RuAl [Pm-3m], [111] tensile test at a constant confining pressure of 8 GPa, other stresses relaxed, stress and strain measured from the hydrostatically compressed state; r2SCAN (remark: not checked against measurements; run without spin, though a magnetic state lies lower at the highest stress; in r2SCAN an instability sets in before the peak); ideal tensile strength (first maximum of the true stress) 28.5 GPa; engineering tensile strain at peak stress 17.5 %
HfO2 [P21/c], monoclinic baddeleyite phase, a < b < c, β = 100°, [010] tension, all other stress components relaxed; RPBE (remark: the same calculation in r2SCAN missed its lab check); ideal tensile strength (first maximum of the true stress) 16.6 GPa
CoSi2 [Fm-3m], CaF2-type, under uniaxial tensile stress along [100]; r2SCAN (remark: this method missed its lab check; run without spin, though a magnetic state lies lower at the highest stress; in r2SCAN an instability sets in before the peak); ideal tensile strength (first maximum of the true stress) 42.7 GPa; ideal strength to Young's modulus ratio 0.299
GaAs [F-43m], relaxed [100] tensile loading at a fixed hydrostatic pressure of −2 GPa, stress and strain measured from equilibrium at that pressure; PBEsol (remark: not checked against measurements); ideal tensile strength (first maximum of the true stress) 16.6 GPa; engineering tensile strain at peak stress 30 %
C [Fd-3m], in tension along [211], other stresses relaxed; RPBE (remark: the same calculation in r2SCAN missed its lab check); ideal tensile strength (first maximum of the true stress) 85.6 GPa
Ge [Fd-3m], tensile loading in the [110] direction, uniaxial stress state; r2SCAN (remark: this method missed its lab check); ideal tensile strength (first maximum of the true stress) 13.4 GPa; ideal strength to Young's modulus ratio 0.099
MoSi2 [I4/mmm], C11b-type structure, tensile axis [001], uniaxial stress state; PBEsol (remark: the same calculation in r2SCAN missed its lab check; in r2SCAN an instability sets in before the peak); ideal tensile strength (first maximum of the true stress) 36.4 GPa
Si [Fd-3m], ordered alloy with Sn on 1 of 16 Si sites, neutral Si15Sn cell of symmetry F-43m, in tension along [111], other stresses relaxed; HSE06 on r²SCAN geometries (remark: not checked against measurements; a rough estimate, from a coarse k-mesh; earlier instabilities weren't tested); ideal strength in tension, estimated at the strain where the r2SCAN stress peaks 20.8 GPa
AlN [P63mc], hexagonal wurtzite, uniaxial [0001] tension superimposed on a constant hydrostatic tensile preload of 2 GPa, other stresses relaxed, stress and strain zeroed after preloading; RPBE (remark: not checked against measurements); ideal tensile strength (first maximum of the true stress) 33.1 GPa; engineering tensile strain at peak stress 14.3 %
NbAl3 [I4/mmm], D022 structure, in tension along [110], other stresses relaxed; RPBE (remark: the same calculation in r2SCAN missed its lab check); ideal tensile strength (first maximum of the true stress) 23.2 GPa
interstitial B at the Σ5 (310)[001] symmetric tilt grain boundary in bcc Mo, 0.31 nm² of boundary per B atom, tensile test along the boundary normal at T = 0 K, in-plane lattice constants held fixed, 52-site bicrystal, shortest in-plane dimension 5.2 Å, boundary separation 13 Å; RPBE (remark: not checked against measurements; usually a few % past an instability); highest normal stress reached in ideal tensile deformation 28.6 GPa
CaF2 [Fm-3m], CaF2-type, under uniaxial tensile stress along [100]; r2SCAN (remark: this method missed its lab check; in r2SCAN an instability sets in before the peak); ideal tensile strength (first maximum of the true stress) 41.4 GPa; ideal strength to Young's modulus ratio 0.274
BN [F-43m], tensile loading in the [100] direction, uniaxial stress state; RPBE (remark: the same calculation in r2SCAN missed its lab check; in r2SCAN an instability sets in before the peak); ideal tensile strength (first maximum of the true stress) 172.3 GPa
TiN [Fm-3m], tensile loading in the [221] direction, uniaxial stress state; PBEsol (remark: the same calculation in r2SCAN missed its lab check; in r2SCAN an instability sets in before the peak); ideal tensile strength (first maximum of the true stress) 62.8 GPa
Ta [Im-3m], under a constant hydrostatic pressure of 4 GPa, in tension along [100], other stresses relaxed, stress and strain counted from the hydrostatic state; PBEsol (remark: not checked against measurements); ideal tensile strength (first maximum of the true stress) 16.2 GPa; engineering tensile strain at peak stress 16.6 %
perfect crystal of fcc Cu, pulled normal to (113) at 0 K with the lateral lattice held and no shear, in its smallest cell, which allows no slip; RPBE (remark: not checked against measurements); highest normal stress reached in ideal tensile deformation 17.5 GPa
AlAs [F-43m], tensile loading in the [110] direction, uniaxial stress state; RPBE (remark: the same calculation in r2SCAN missed its lab check); ideal tensile strength (first maximum of the true stress) 13.2 GPa
LiNbO3 [R3c], LiNbO3-type, uniaxial tension along [10-1-1], other stress components relaxed; RPBE (remark: the same calculation in r2SCAN missed its lab check); ideal tensile strength (first maximum of the true stress) 3.00 GPa
Ru [P63/mmc], tensile loading in the [10-10] direction, uniaxial stress state; r2SCAN (remark: this method missed its lab check); ideal tensile strength (first maximum of the true stress) 40.5 GPa; ideal strength to Young's modulus ratio 0.079
Al [Fm-3m], tensile loading in the [211] direction, uniaxial stress state; PBEsol (remark: the same calculation in r2SCAN missed its lab check; in r2SCAN an instability sets in before the peak); ideal tensile strength (first maximum of the true stress) 7.43 GPa
W [Im-3m], tensile loading in the [210] direction, uniaxial stress state; PBEsol (remark: the same calculation in r2SCAN missed its lab check); ideal tensile strength (first maximum of the true stress) 30.2 GPa
Rh [Fm-3m], [111] tensile test at a constant confining pressure of 8 GPa, other stresses relaxed, stress and strain measured from the hydrostatically compressed state; r2SCAN (remark: not checked against measurements; run without spin, though a magnetic state lies lower at the highest stress; in r2SCAN an instability sets in before the peak); ideal tensile strength (first maximum of the true stress) 46.8 GPa; engineering tensile strain at peak stress 22.5 %
perfect crystal of fcc Ir, pulled normal to (113) at 0 K with the lateral lattice held and no shear, in its smallest cell, which allows no slip; PBEsol (remark: not checked against measurements); highest normal stress reached in ideal tensile deformation 53.7 GPa
Si3N4 [P63/m], β-Si3N4-type phase, tensile loading in the [2-1-13] direction, all other stresses zero; RPBE (remark: the same calculation in r2SCAN missed its lab check); ideal tensile strength (first maximum of the true stress) 42.7 GPa